DFT results

MgZnS₂ in R3m, no. 160, non-spin-polarized by DFT-r2SCAN => V/N 21.1 A^3/atom
K4Ba4Bi4HfSn3O24 in I-42m by DFT-HSE06 => calculated energy band gap 0.74 eV
Ni₈Ru in I4/mmm, no. 139, (301) slab by DFT-r2SCAN => electron work function 4.95 eV
Rb₂K₂OCl₂ in I4/mmm, no. 139 by an optimally tuned hybrid with spin-orbit coupling => calculated energy band gap 3.62 eV
HfTi₇N₈ in Fm3̄m, no. 225 by revTPSS => net magnetization 0.00 Bohr magnetons per atom
TaNbN2 in P-6m2 by DFT-r2SCAN => shear modulus 244 GPa, elastic modulus (E) 592 GPa
Ni₂PtRhO₈ in P2/m, no. 10 by DFT-r2SCAN => bulk modulus 201 GPa
CoPd₅ in Cmmm, no. 65 by DFT-r2SCAN => maximum atomic magnetic moment μ_max 2.36 μ_B, saturation magnetisation μ_0M_s 0.53 T, spin polarization ratio at the Fermi energy (absolute value) 53 %, energy gain of the FM state over the most stable alternative spin configuration 61 meV per magnetic atom
Ba7SrBi4Rh3IrO20 in P1 by r²SCAN+rVV10 => mass density 7.85 g/cm3, atomization energy per atom 5.05 eV per atom
KBa₇V₄O₁₆TeI in Cm, no. 8 by DFT-r2SCAN => mass density 4.53 g/cm3, atomization energy per atom 5.67 eV per atom
Li5Mo7N12 in C2/m, neutral N vacancy, N-rich by DFT-r2SCAN => E_f 0.81 eV
ScAg₃Hg₄ in Im3̄m, no. 229, (310) slab by DFT-r2SCAN => surface energy γ 0.69 J/m²
K2CaSnF6 in Pc by r²SCAN+rVV10 => net magnetization 0.00 Bohr magnetons per atom
CdZnBe₂Te₄ in Pmn2₁, no. 31 by r²SCAN+rVV10 => mass density 5.51 g/cm3, formation energy ΔEcp relative to the most competing phases 31 meV/atom, atomization energy per atom 3.05 eV per atom
Ni2Cu2Zn3Ge in R-3m by r²SCAN+rVV10 => shear modulus 44 GPa, elastic modulus (E) 121 GPa
Hf2IrHg in P4/nmm by DFT-r2SCAN => V/N 19.3 A^3/atom